Calculated properties

formula & symmetry & system & theory & remark & result & experimental value \\
\hline
Hf2Co6B & Fm-3m & (111) surface, 12.9 Å film & r2SCAN & - & mean distance to the nearest neighbour 2.101 Å; distance between the film's outermost nuclei 10.94 Å; shortest distance between two atoms 1.942 Å & - \\
cubic strontium aluminum oxide (Sr₃AlO) & Pm3̄m & - & PBEsol & - & density of states within about 0.4 eV of the Fermi level 0.686 states/eV per atom & - \\
W-Ga-Al compound W₂Ga₂Al₇ & - & (010)-oriented slab, thickness: approx. 12 Å, indexing: ordered cell, substitution: Pb for outermost Ga & PBEsol & - & density of states within about 0.2 eV of the Fermi level 0.460 states/eV per atom & - \\
Be2SnSiAs4 & I-4 & - & PBEsol & - & bulk modulus 74 GPa & - \\
hexagonal Zr-Pb compound Zr₅Pb₃ & P6₃/mcm & titanium-on-zirconium substitution (Ti_Zr) (8-fold site), substitution level 1/20 & r2SCAN & - & substitution energy 0.29 eV & - \\
RaTe (radium telluride) & - & (110)-oriented slab, approximately 13 Å thick, with Ba on the outermost Ra sites & HSE06 & - & ionization energy 4.34 eV & - \\
zinc-blende manganese telluride & - & - & HSE06 & - & lattice constant a 6.419 Å; density 4.584 g/cm³; mean distance to the nearest neighbour 2.780 Å; mean distance from Mn to its 4 nearest neighbours 2.780 Å & a = 6.338 Å (α, zinc blende, 298 K); MnTe (hexagonal, P63/mmc): density 6 g/cm³ (298 K) \\
hexagonal niobium selenide (Nb₃Se₄) & P6₃/m & (0001)-oriented surface, 3.4 Å thick & r2SCAN & - & surface energy 0.59 J/m2 & - \\
BaGaAl & P4/nmm & In substituting for Ga, 1 in 8 & SG4 & - & substitution energy 0.29 eV & - \\
orthorhombic calcium silver tin germanide (CaAg₂SnGe) & Cmcm & - & LAK & doubtful: it includes the strain energy of another functional's geometry & energy of formation -0.13 eV/atom & - \\
orthorhombic Co-In compound CoIn₂(100) surface & Fddd & 7.7 Å thick & r2SCAN & doubtful: the cells may differ in a second way, such as a distortion that only some of them made, so their differences needn't come from the stated change & shortest distance between two atoms 2.343 Å & - \\
tetragonal Ti-Mn-Ga compound TiMn₂Ga₅(100) surface & I4/mmm & 5.7 Å thick & PBEsol & - & density of states within about 0.2 eV of the Fermi level 0.746 states/eV per atom; spin polarisation near the Fermi level -14.82 %; largest spin moment on one atom 3.144 μB & - \\